Relaxed structures from a DFT study of an O vacancy holding one H in amorphous Al-Sn-Zn oxide (Al:Sn:Zn = 1:2:4)

They can include metastable forms and reference structures, such as a clean host or a free molecule. Learned potentials proposed many of the starting structures, and made any amorphous part.

A periodic cell (Al10HO94Sn20Zn40, charge +1), relaxed in r2SCAN:
165
Lattice="12.7325 0 0 0 12.7325 0 0 0 12.7325" pbc="T T T"
Zn 11.862 0.633 0.049
O 9.064 6.945 0.049
Zn 5.079 0.715 0.213
O 8.07 4.217 0.213
Sn 5.875 8.342 0.158
Sn 9.134 8.922 0.168
O 11.803 11.447 0.267
Zn 1.174 5.189 0.416
H 2.756 11.208 0.555
O 7.915 1.3 0.678
O 12.015 6.87 0.739
O 5.199 2.644 0.801
Zn 1.128 10.82 0.806
O 10.557 1.836 0.947
O 6.236 6.695 1.107
Zn 2.488 1.467 1.233
O 0.524 1.619 1.233
Zn 7.936 5.831 1.286
O 4.307 8.992 1.258
O 7.42 9.264 1.252
Zn 7.018 3.058 1.366
Zn 2.743 7.861 1.446
Zn 4.839 5.47 1.47
Sn 11.943 3.267 1.603
O 0.897 8.76 1.598
O 8.667 11.658 1.603
O 10.459 4.618 1.689
O 3.953 0.23 1.782
O 10.339 9.156 1.845
Zn 3.953 10.872 1.829
Zn 10.675 11.056 1.836
Sn 9.162 0.885 2.243
O 2.98 3.118 2.245
O 0.609 4.664 2.208
Al 7.477 10.592 2.409
O 3.291 6.162 2.454
Sn 11.962 8.056 2.499
O 0.915 11.681 2.482
O 6.019 4.453 2.715
O 5.874 11.164 2.669
O 8.387 2.728 2.903
O 10.831 12.605 2.928
Zn 12.71 0.591 2.957
Zn 4.736 2.951 2.967
Zn 5.332 0.116 3.137
O 8.195 6.2 3.326
O 11.751 2.359 3.37
Sn 2.186 4.462 3.449
Zn 9.999 5.247 3.403
O 10.803 7.056 3.685
Zn 9.034 7.971 3.833
O 8.256 9.853 3.819
O 3.21 10.571 3.783
Al 6.794 5.352 4.021
O 5.681 1.65 4.081
O 12.396 9.364 4.107
O 8.534 0.379 4.153
Sn 1.147 10.775 4.214
Zn 3.699 6.761 4.294
Sn 7.542 2.111 4.586
O 1.878 6.021 4.646
O 1.323 3.049 4.798
O 3.894 3.883 4.806
O 5.632 6.41 4.824
Zn 10.594 0.014 4.882
O 0.052 12.314 4.877
Sn 12.019 3.25 5.085
O 10.338 4.362 5.061
O 7.142 4.076 5.281
Sn 3.926 10.037 5.579
O 3.765 8.07 5.738
Zn 11.218 9.519 5.658
Sn 8.201 10.381 5.726
O 9.435 8.592 5.758
O 6.084 9.491 5.835
O 11.443 1.574 5.983
O 1.923 10.29 6.037
O 10.015 11.301 6.094
Sn 2.914 2.751 6.154
Zn 5.413 4.221 6.351
Zn 1.278 5.841 6.404
Zn 0.427 0.405 6.54
O 8.083 1.818 6.456
O 2.294 0.928 6.623
O 12.501 4.475 6.615
Sn 5.564 7.502 6.559
O 7.1 11.787 6.694
Zn 10.691 5.208 6.79
O 4.702 2.477 7.096
Zn 8.192 3.68 7.117
O 7.395 6.716 7.179
O 4.482 11.125 7.151
Zn 0.91 9.243 7.33
O 11.943 10.11 7.318
O 2.281 4.259 7.356
Al 7.879 0.405 7.488
O 4.88 5.797 7.54
Zn 10.459 1.824 7.596
O 0.997 7.269 7.58
Sn 8.938 7.877 7.634
O 7.962 9.63 7.659
Al 6.14 10.346 7.669
O 10.573 6.78 7.782
Zn 3.423 12.578 7.786
O 9.941 3.669 7.89
Al 10.816 11.466 7.881
O 12.065 0.116 8.135
O 9.525 0.223 8.129
Zn 0.591 3.654 8.169
O 6.673 3.864 8.228
O 5.377 8.706 8.182
Zn 3.499 4.952 8.705
Zn 6.487 5.736 8.732
O 7.186 1.046 8.956
Sn 5.608 2.323 9.001
O 2.055 9.127 9.094
Al 1.493 7.425 9.227
O 4.588 0.518 9.343
O 1.184 2.089 9.263
O 10.116 10.679 9.321
O 2.005 12.396 9.278
O 6.456 10.876 9.379
Al 0.319 0.376 9.591
O 12.253 4.224 9.648
O 3.846 3.307 9.717
Zn 11.05 7.071 9.675
O 9.07 8.023 9.651
Zn 10.28 4.17 9.781
O 2.772 6.371 9.837
Zn 4.53 8.973 9.823
Zn 8.217 9.97 9.872
Zn 8.93 1.038 9.981
Zn 2.9 1.392 10.051
O 0.101 7.377 10.321
Sn 1.935 10.676 10.325
Al 5.348 11.881 10.308
O 7.215 5.787 10.421
O 12.722 11.448 10.352
O 3.953 10.742 10.496
O 9.097 2.884 10.618
O 10.019 5.819 10.786
O 5.991 2.775 10.951
Sn 0.457 3.124 11.005
Al 8.439 6.894 10.961
O 12.483 1.262 11.085
Zn 7.444 4.015 11.092
Sn 10.862 11.038 11.154
O 9.842 0.115 11.383
O 4.519 7.886 11.396
Al 3.402 6.527 11.482
O 7.38 8.376 11.51
Sn 4.179 3.306 11.838
O 11.073 9.028 11.812
O 8.901 10.525 11.757
O 6.108 12.298 11.831
O 2.064 3.91 11.869
O 1.402 9.649 11.924
O 3.318 1.449 11.97
Sn 0.181 8.114 12.197
O 4.318 5.244 12.271
Zn 8.032 12.295 12.372
Zn 9.232 2.607 12.51
O 12.166 4.085 12.462
O 1.983 6.889 12.531
Zn 10.631 5.589 12.71

A periodic cell (Al10HO94Sn20Zn40, charge +1), relaxed in HSE06:
165
Lattice="12.7325 0 0 0 12.7325 0 0 0 12.7325" pbc="T T T"
Zn 11.878 0.644 0.059
O 9.074 6.953 0.051
Zn 5.066 0.734 0.194
O 8.069 4.205 0.222
Sn 5.89 8.314 0.179
Sn 9.135 8.922 0.163
O 11.788 11.464 0.247
Zn 1.188 5.182 0.398
H 2.795 11.179 0.562
O 7.913 1.294 0.688
O 12.016 6.904 0.734
O 5.182 2.677 0.773
Zn 1.165 10.796 0.825
O 10.558 1.839 0.959
O 6.239 6.667 1.108
Zn 2.506 1.488 1.234
O 0.529 1.624 1.239
Zn 7.948 5.825 1.287
O 4.329 8.956 1.267
O 7.432 9.254 1.258
Zn 7.004 3.052 1.364
Zn 2.747 7.84 1.447
Zn 4.839 5.44 1.46
Sn 11.95 3.267 1.604
O 0.897 8.757 1.595
O 8.659 11.66 1.61
O 10.482 4.622 1.691
O 3.967 0.235 1.77
O 10.345 9.181 1.819
Zn 3.984 10.845 1.843
Zn 10.671 11.083 1.812
Sn 9.157 0.888 2.241
O 0.627 4.653 2.191
O 2.987 3.111 2.287
Al 7.484 10.582 2.416
O 3.294 6.14 2.457
Sn 11.95 8.093 2.479
O 0.891 11.659 2.487
O 6.021 4.442 2.728
O 5.887 11.155 2.676
O 8.382 2.714 2.904
O 10.821 12.622 2.926
Zn 12.707 0.588 2.962
Zn 4.732 2.966 3.029
Zn 5.315 0.105 3.136
O 8.2 6.188 3.335
O 11.784 2.378 3.372
Sn 2.175 4.463 3.448
Zn 10.025 5.268 3.402
O 10.805 7.09 3.658
O 8.249 9.849 3.836
O 3.212 10.584 3.804
Zn 9.021 7.961 3.852
Al 6.804 5.337 4.027
O 8.534 0.388 4.14
O 5.692 1.634 4.084
O 12.398 9.371 4.097
Sn 1.146 10.771 4.213
Zn 3.723 6.724 4.3
Sn 7.539 2.105 4.577
O 1.891 6.007 4.648
O 1.326 3.073 4.813
O 3.891 3.886 4.825
O 5.654 6.396 4.842
Zn 10.564 0.022 4.876
O 0.068 12.305 4.876
Sn 12.028 3.249 5.09
O 10.383 4.382 5.053
O 7.149 4.057 5.278
Zn 11.205 9.542 5.645
Sn 3.913 10.02 5.582
O 3.789 8.063 5.723
Sn 8.191 10.367 5.738
O 9.425 8.595 5.773
O 6.085 9.481 5.84
O 11.446 1.575 5.967
O 1.915 10.253 6.017
O 9.993 11.303 6.09
Sn 2.91 2.77 6.165
O 8.076 1.795 6.436
Zn 5.422 4.222 6.356
Zn 1.272 5.838 6.403
Zn 0.425 0.404 6.534
O 2.289 0.957 6.627
O 12.509 4.455 6.626
Sn 5.569 7.503 6.563
O 7.099 11.773 6.693
Zn 10.705 5.191 6.81
O 4.688 2.485 7.105
Zn 8.193 3.629 7.132
O 4.475 11.126 7.121
O 7.393 6.737 7.185
Zn 0.887 9.242 7.331
O 11.93 10.13 7.306
O 2.284 4.264 7.366
Al 7.872 0.396 7.478
O 4.893 5.806 7.544
Zn 10.492 1.801 7.601
O 0.987 7.263 7.587
Sn 8.933 7.88 7.641
O 7.958 9.626 7.666
Al 6.126 10.34 7.657
O 10.55 6.777 7.786
Zn 3.422 12.584 7.773
O 9.945 3.646 7.892
Al 10.807 11.47 7.882
O 12.051 0.138 8.138
O 9.514 0.223 8.126
Zn 0.602 3.663 8.19
O 6.667 3.856 8.218
O 5.359 8.71 8.171
Zn 3.503 4.974 8.705
Zn 6.511 5.73 8.723
O 7.168 1.048 8.933
Sn 5.599 2.326 8.992
O 1.997 9.144 9.085
Al 1.483 7.436 9.229
O 4.58 0.525 9.33
O 1.179 2.088 9.279
O 10.12 10.687 9.325
O 1.994 12.395 9.276
O 6.428 10.859 9.376
Al 0.313 0.38 9.595
O 3.849 3.316 9.71
O 12.25 4.208 9.664
Zn 11.044 7.076 9.676
O 9.059 8.025 9.65
Zn 10.277 4.164 9.79
O 2.774 6.397 9.836
Zn 4.602 9 9.857
Zn 8.225 9.978 9.861
Zn 8.909 1.042 9.973
Zn 2.897 1.394 10.047
O 0.099 7.378 10.329
Sn 1.919 10.678 10.309
O 12.714 11.458 10.35
Al 5.333 11.888 10.296
O 7.231 5.786 10.416
O 3.932 10.753 10.483
O 9.094 2.879 10.624
O 10.022 5.823 10.789
O 5.982 2.789 10.927
Sn 0.452 3.116 11.012
Al 8.445 6.893 10.966
O 12.475 1.269 11.084
Zn 7.445 4.017 11.102
Sn 10.856 11.048 11.155
O 9.807 0.1 11.37
O 4.54 7.889 11.409
Al 3.403 6.547 11.477
O 7.379 8.361 11.533
Sn 4.179 3.316 11.813
O 11.079 9.044 11.808
O 8.901 10.511 11.755
O 6.099 12.313 11.807
O 2.059 3.898 11.853
O 1.388 9.662 11.909
O 3.318 1.469 11.96
Sn 0.179 8.13 12.189
O 4.296 5.247 12.255
Zn 8.021 12.286 12.378
Zn 9.228 2.598 12.518
O 12.175 4.074 12.469
O 1.98 6.899 12.522
Zn 10.65 5.603 12.717

A periodic cell (Al10HO94Sn20Zn40, charge +1), relaxed in r2SCAN:
165
Lattice="12.7325 0 0 0 12.7325 0 0 0 12.7325" pbc="T T T"
Sn 5.875 8.331 0.065
Sn 9.046 8.931 0.081
Zn 5.192 0.779 0.249
O 7.998 4.248 0.225
Zn 1.196 5.22 0.367
O 11.607 11.505 0.356
O 7.871 1.306 0.682
O 12.069 7.004 0.682
Zn 0.734 11.133 0.717
O 5.165 2.679 0.829
O 0.419 1.742 1.019
O 10.475 1.936 0.966
O 6.228 6.739 1.108
O 4.275 9.057 1.138
O 7.341 9.345 1.15
Zn 2.39 1.243 1.257
Zn 7.951 5.876 1.272
Zn 7.005 3.071 1.41
Zn 4.901 5.422 1.435
Zn 2.845 7.748 1.452
O 3.993 0.029 1.614
Sn 11.942 3.345 1.555
Zn 4.379 10.881 1.6
O 8.752 11.653 1.582
O 10.482 4.729 1.663
O 10.158 9.047 1.733
O 1.057 8.453 2.062
O 1.356 12.156 2.118
Sn 9.147 0.881 2.223
O 0.661 4.708 2.158
Zn 10.682 10.92 2.168
O 2.896 2.906 2.33
O 3.356 6.09 2.443
Al 7.531 10.62 2.368
Sn 11.786 8.029 2.468
O 5.995 11.274 2.635
O 5.999 4.42 2.727
H 1.319 9.13 2.749
Zn 12.73 0.683 2.896
O 8.372 2.715 2.931
Zn 4.705 2.882 2.939
O 10.854 12.684 2.959
O 11.811 2.444 3.325
O 8.171 6.182 3.316
Sn 2.206 4.411 3.43
Zn 9.961 5.197 3.419
Zn 4.952 12.659 3.436
O 11.838 9.755 3.598
O 10.772 7.003 3.746
O 8.268 9.862 3.785
Zn 8.998 7.953 3.854
O 5.63 1.58 4.042
Al 6.773 5.334 4.019
Sn 1.558 10.965 3.969
O 8.495 0.348 4.129
Zn 3.7 6.763 4.311
O 3.675 11.437 4.283
Sn 7.463 2.058 4.571
O 1.925 5.985 4.641
O 0.413 12.463 4.634
O 1.339 3.054 4.827
O 3.909 3.861 4.803
O 5.632 6.418 4.818
Zn 10.438 0.143 4.864
Sn 12.05 3.23 5.091
O 10.346 4.315 5.063
O 7.112 4.051 5.274
Zn 11.192 9.729 5.396
O 3.832 8.178 5.677
O 9.401 8.648 5.723
Sn 8.169 10.404 5.703
Sn 3.97 10.168 5.77
O 11.454 1.525 5.946
O 6.15 9.536 5.897
O 1.993 10.431 6.137
O 9.99 11.378 6.057
Sn 2.935 2.724 6.154
Zn 5.386 4.236 6.337
Zn 0.499 0.237 6.443
O 8.139 1.813 6.423
Zn 1.303 5.809 6.4
Sn 5.592 7.538 6.542
O 12.511 4.467 6.628
O 2.31 0.945 6.719
O 7.124 11.812 6.727
Zn 10.697 5.214 6.759
O 4.731 2.482 7.104
Zn 8.154 3.708 7.068
O 7.429 6.743 7.147
Zn 0.875 9.225 7.081
O 11.891 10.047 7.142
O 2.299 4.248 7.351
O 4.553 11.101 7.413
Al 7.924 0.422 7.501
Zn 10.375 1.898 7.472
O 4.892 5.821 7.512
O 1.123 7.346 7.512
Sn 8.985 7.91 7.583
O 10.621 6.81 7.713
O 8.029 9.674 7.698
Al 6.214 10.344 7.76
Al 10.859 11.456 7.81
Zn 3.451 12.591 7.829
O 9.9 3.715 7.865
O 9.591 0.273 8.135
O 12.196 12.7 8.068
Zn 0.625 3.62 8.177
O 5.445 8.678 8.223
O 6.682 3.876 8.25
Zn 3.539 4.926 8.682
Zn 6.508 5.766 8.694
O 7.231 1.079 8.957
Sn 5.628 2.326 9.018
Al 1.571 7.448 9.175
O 1.21 2.066 9.291
O 2.255 9.08 9.333
O 10.208 10.703 9.285
O 2.044 12.374 9.34
O 4.628 0.525 9.394
O 6.513 10.89 9.447
Al 0.345 0.358 9.561
O 12.263 4.189 9.633
Zn 11.069 7.086 9.602
O 9.124 8.025 9.611
O 3.861 3.303 9.719
Zn 10.298 4.16 9.76
O 2.773 6.325 9.805
Zn 4.398 8.99 9.757
Zn 8.279 9.985 9.81
Zn 8.977 1.088 9.976
Zn 2.922 1.384 10.066
O 0.136 7.441 10.219
O 7.233 5.795 10.388
Sn 1.991 10.7 10.435
Al 5.386 11.887 10.356
O 0.051 11.453 10.469
O 9.088 2.924 10.63
O 10.063 5.836 10.728
O 3.993 10.763 10.665
Al 8.481 6.879 10.898
O 12.363 1.264 10.993
O 5.978 2.762 10.987
Sn 0.436 3.091 11.025
Zn 7.403 4.035 11.084
Sn 10.855 11.062 11.145
O 4.529 7.862 11.339
O 9.846 0.139 11.397
Al 3.408 6.512 11.438
O 7.404 8.357 11.455
O 11.133 9.079 11.743
O 8.902 10.536 11.676
Sn 4.136 3.287 11.847
O 2.053 3.936 11.83
O 6.15 12.299 11.871
O 3.291 1.434 11.986
Sn 0.207 8.174 12.064
O 1.418 9.808 12.204
O 4.298 5.239 12.267
O 12.162 4.191 12.415
Zn 8.058 12.295 12.377
Zn 9.155 2.672 12.527
O 1.985 6.965 12.477
Zn 11.651 0.716 12.704
Zn 10.665 5.651 12.656
O 9.07 6.939 12.715

A periodic cell (Al10HO94Sn20Zn40, charge +1), relaxed in HSE06:
165
Lattice="12.7325 0 0 0 12.7325 0 0 0 12.7325" pbc="T T T"
Sn 5.896 8.286 0.063
Sn 9.046 8.927 0.082
Zn 5.148 0.806 0.227
O 7.969 4.244 0.255
Zn 1.224 5.25 0.326
O 11.559 11.585 0.337
O 0.407 2.053 0.411
O 7.851 1.305 0.698
O 12.065 7.105 0.697
Zn 0.707 11.299 0.656
O 5.124 2.716 0.822
O 10.473 1.944 1.009
O 6.251 6.724 1.127
O 4.303 9.015 1.114
O 7.351 9.326 1.147
Zn 2.364 1.294 1.185
Zn 7.978 5.869 1.294
Zn 6.97 3.067 1.427
Zn 4.913 5.414 1.445
Sn 11.951 3.404 1.478
Zn 2.852 7.732 1.475
Zn 4.44 10.848 1.524
O 8.724 11.65 1.595
O 4.011 12.705 1.592
O 10.471 4.734 1.667
O 10.162 9.093 1.712
O 1.257 12.516 1.937
O 0.682 4.731 2.126
O 1.065 8.456 2.075
Zn 10.666 10.967 2.145
Sn 9.104 0.878 2.227
O 2.845 2.886 2.34
Al 7.539 10.581 2.389
O 3.361 6.068 2.463
Sn 11.785 8.103 2.463
H 1.32 9.222 2.642
O 5.998 4.403 2.75
O 5.991 11.192 2.661
Zn 4.66 2.886 2.946
O 8.359 2.689 2.952
O 10.781 12.707 3.031
Zn 12.653 0.619 3.055
O 12.034 2.466 3.228
O 8.188 6.159 3.348
Sn 2.18 4.403 3.421
Zn 10.01 5.231 3.431
Zn 4.969 12.623 3.395
O 11.834 9.799 3.582
O 10.788 7.052 3.72
O 8.264 9.835 3.821
Zn 9.001 7.934 3.895
Sn 1.694 10.989 3.928
O 5.593 1.566 4.012
Al 6.793 5.296 4.04
O 8.386 0.323 4.095
Zn 3.725 6.678 4.35
O 3.728 11.478 4.392
Sn 7.402 2.05 4.561
O 1.923 5.944 4.665
O 0.54 12.421 4.651
O 1.364 3.061 4.849
O 3.905 3.859 4.801
Zn 10.231 0.183 4.914
O 5.664 6.378 4.853
O 10.45 4.313 5.036
Sn 12.089 3.192 5.064
O 7.131 4.009 5.282
Zn 11.183 9.799 5.378
O 3.878 8.14 5.673
Sn 8.144 10.355 5.739
O 9.418 8.646 5.762
Sn 4.009 10.116 5.778
O 11.44 1.489 5.853
O 6.151 9.508 5.909
O 2.003 10.263 5.968
O 9.938 11.364 6.073
Sn 2.952 2.754 6.17
Zn 0.521 0.251 6.429
O 8.095 1.728 6.378
Zn 5.446 4.214 6.365
Zn 1.274 5.757 6.422
Sn 5.606 7.506 6.564
O 12.541 4.344 6.68
O 2.31 0.992 6.754
Zn 10.739 5.091 6.83
O 7.113 11.764 6.761
Zn 0.858 9.19 7.042
O 4.736 2.482 7.118
O 11.94 10.149 7.107
Zn 8.231 3.505 7.174
O 7.439 6.748 7.157
O 2.312 4.24 7.389
O 4.522 11.065 7.421
Al 7.918 0.389 7.503
O 4.926 5.799 7.53
O 1.093 7.323 7.527
Zn 10.663 1.75 7.609
Sn 8.999 7.879 7.598
O 10.596 6.734 7.721
O 8.013 9.628 7.719
Al 6.198 10.319 7.779
Al 10.836 11.467 7.811
Zn 3.466 12.601 7.819
O 9.997 3.551 7.911
O 12.14 0.087 8.043
O 9.572 0.24 8.143
O 6.719 3.843 8.246
O 5.415 8.665 8.216
Zn 0.691 3.615 8.31
Zn 3.553 4.952 8.701
Zn 6.565 5.734 8.685
O 7.224 1.085 8.941
Sn 5.628 2.328 9.031
Al 1.554 7.459 9.184
O 2.212 9.101 9.321
O 10.238 10.689 9.284
O 2.001 12.353 9.28
O 4.629 0.521 9.393
O 1.255 2.043 9.443
O 6.487 10.864 9.462
Al 0.307 0.408 9.564
Zn 11.086 7.028 9.604
O 9.135 8.012 9.61
O 3.894 3.319 9.714
O 12.319 4.139 9.743
Zn 10.373 4.091 9.828
O 2.784 6.368 9.801
Zn 4.377 8.999 9.761
Zn 8.27 9.95 9.814
Zn 8.959 1.114 9.979
Zn 2.947 1.356 10.084
O 0.134 7.468 10.242
O 7.235 5.793 10.399
Sn 1.957 10.721 10.406
Al 5.365 11.873 10.357
O 0.037 11.526 10.496
O 9.078 2.925 10.675
O 10.049 5.818 10.716
O 3.949 10.78 10.651
O 12.057 1.343 10.768
Al 8.496 6.863 10.896
O 5.967 2.767 10.992
Zn 7.399 4.038 11.107
Sn 10.833 11.07 11.144
Sn 0.419 3.012 11.207
O 4.55 7.868 11.333
O 9.747 0.101 11.404
Al 3.41 6.537 11.438
O 7.416 8.332 11.465
O 8.896 10.503 11.666
Sn 4.121 3.329 11.829
O 2.089 3.993 11.783
O 11.158 9.125 11.753
O 6.115 12.291 11.872
O 3.302 1.463 11.995
Sn 0.221 8.228 12.073
O 1.385 9.89 12.202
O 4.313 5.274 12.264
O 12.169 4.385 12.407
Zn 8.014 12.273 12.392
Zn 11.503 0.781 12.544
O 1.992 7.021 12.471
Zn 9.127 2.691 12.579
Zn 10.695 5.722 12.665
O 9.086 6.947 12.717
